First-principles data

With r2SCAN, we obtain for the (131) surface of SrAg4Ge2 (space group Cmmm) a specific surface energy of 0.8 J m-2.

Calculations on C15 W2Hf (space group Fd-3m) with r²SCAN+rVV10 yield a signed spin polarisation of the current (majority +, minority −) of 0.00 %, a root mean square Fermi velocity of 6.56 10⁵ m/s, a minimum plasma energy ħω_p over all directions of 4.71 eV, a ρλ product of 15.8 10⁻¹⁶ Ω m², a ρλ along the best axis of 15.8 10⁻¹⁶ Ω m² and a worst-axis ρλ product of 15.8 10⁻¹⁶ Ω m².

With a model fitted to full electron-phonon transport (PBEsol, on bands fitted to HSE06's, with spin-orbit coupling), we obtain for monoclinic CdMg2Se3 (space group Cc) a peak directionally averaged thermoelectric power factor for holes, predicted by a model fit to full matrix elements of 6.7 μW/(cm K²).

With r2SCAN, we obtain for In8Sn (space group I4/mmm) a cell volume per atom of 26 Å3/atom.

Calculations on tetragonal VZr5Sb2 (space group I4/mcm) with r2SCAN yield an enthalpy of formation of -0.6 eV per atom.

With isotropic Eliashberg theory in r²SCAN, we obtain for trigonal InRh3Sc2 (space group P-3m1) an isotropic Migdal–Eliashberg critical temperature of 0.0 K.

With G0W0@r²SCAN, with spin-orbit coupling where it matters, averaged at 300 K, over all directions, we obtain for monoclinic Ta3YO9 (space group P21/m) a G0W0 avg. electron mass m* of 1.23 m0.

With r2SCAN, we obtain for hexagonal GaBaGe (space group P63/mmc) a cell volume per atom of 28 Å3/atom.

Calculations on monoclinic CuPdSr2 (space group P21/m) with r2SCAN yield an enthalpy of formation of -0.4 eV per atom.

With r2SCAN, we obtain for orthorhombic IrYSi (space group Pnma) a crystallographic density Dx of 9.56 g/cm^3, a decomposition energy ΔEd (compound minus competing phases) of -23 meV/atom, an E_coh of 6.45 eV per atom and a total density of states (TDOS) at EF of 0.33 per eV per atom.

Calculations on the monoclinic NbBaCsS4(10-1) surface (space group P21/m) with r2SCAN yield a specific surface energy of 0.2 J m-2.

Calculations on orthorhombic SnTi2CaO6 (space group Amm2) with DD-r²SCANH with spin-orbit coupling yield a theoretical Eg of 3.3 eV.